LaPt₃Al₂ in Cmcm, no. 63, (110) slab, 19.0 Å film; r2SCAN+SOC; density of states within about 0.2 eV of the Fermi level 0.476 states/eV per atom
Pt5Zn4Ga in P4/mmm; vdW-DF2; calculated band gap 0.00 eV
Pt₃Al₂ in P6₃/mmc, no. 194; PET-OMat-S (machine-learned potential); bulk modulus 153 GPa
dreyerite (bismuth vanadate), P(Bi) defect, 1 in 6; HSE06 (remark: doubtful: it includes the strain energy of another functional's geometry); substitution energy 0.47 eV
Ca₃Zn in Pnma, no. 62, (010) slab, 9.9 Å film; vdW-DF-cx; density of states within about 0.2 eV of the Fermi level 0.999 states/eV per atom
Ag₃Cu₂Al₃ in P3m1, no. 156, neutral Cu(Al) defect (next to 3 Ag and 9 Al), 32-atom cell, from the pure elements; r²SCAN; formation energy -0.19 eV
UPt in R3̄m, no. 166, (112̄0) slab, 8.5 Å film; PBEsol+SOC (remark: doubtful); density of states within about 0.2 eV of the Fermi level 2.513 states/eV per atom; largest spin moment on one atom 1.468 μB; largest orbital moment on one atom, in size 1.200 μB
Zr₆Sn₂O in P4/mnc, no. 128, Ti(Zr) defect (13-fold site), 1 in 24; r²SCAN; lattice constant a 6.131 Å; lattice constant c 9.539 Å; mean distance from the doped site to its nearest neighbour 2.278 Å; change in volume per atom -0.742 %
YbNi2Si2 in Fmmm; TM; density of states within about 0.4 eV of the Fermi level 0.621 states/eV per atom
CoCuAl₃ in R3m, no. 160, (112̄0) slab, 4.1 Å film; HSE06 (remark: doubtful: it includes the strain energy of another functional's geometry); surface energy 1.18 J/m²
Pd₃Ni₃AgAu₂In₆ in R3, no. 146; PET-OMat-S (machine-learned potential); formation energy -0.26 eV per atom
ZrNi₂Ge₃ in I4/mmm, no. 139, As(Ge) defect (5-fold site), 1 in 12; LDA (remark: doubtful: it includes the strain energy of another functional's geometry); substitution energy -0.45 eV
CsKSe₅ in Cm, no. 8, neutral Vac(Cs) defect, 28-atom cell; HSE06; calculated widest gap near the Fermi level 1.556 eV; calculated gap between filled and empty levels 0.000 eV
Sc₃Se₂S in Immm, no. 71, (001) slab, 22.8 Å film; HSE06; calculated band gap 0.00 eV
Co3In2O8 in C2/m, (110) surface, 4.9 Å film; r²SCAN; mean distance to the nearest neighbour 1.861 Å; distance between the film's outermost nuclei 3.824 Å; shortest distance between two atoms 1.722 Å
Ti₂Pd₉Ge in P4/mmm, no. 123, neutral Ge(Ti) defect, 48-atom cell; HSE06; density of states within about 0.4 eV of the Fermi level 0.219 states/eV per atom
ZrS2, V substituting for Zr in a sheet, 6.25% V; HISS (remark: doubtful); ionization potential 7.46 eV
TaWMo₄P₆ in P1, no. 1; PBEsol; density of states within about 0.4 eV of the Fermi level 0.434 states/eV per atom
AuSb₄Te₇ in P3̄m1, no. 164, Bi(Sb) defect (site 2 of 2), 1 in 12; HSE06+D3(BJ); substitution energy -0.29 eV
CaLaPd₂As₂ in P3̄m1, no. 164, neutral Vac(Pd) defect, 24-atom cell, from the pure elements; PBEsol; formation energy 1.17 eV
GaAlBN₃ in Cmc2₁, no. 36, neutral Al(B) defect, 24-atom cell; HSE06; mean outward shift of the defect site's first shell of neighbours 0.183 Å; largest shift of a host atom 0.221 Å
MgSc₂Fe in P4/mmm, no. 123, (110) slab, 4.4 Å film; HSE06; calculated band gap 0.00 eV
MgGeAs2 in I-42d; r²SCAN; volume 24.6 Å³ per atom
B2 LiTl, (110) slab, 16.9 Å film; PBEsol; density of states within about 0.2 eV of the Fermi level 0.349 states/eV per atom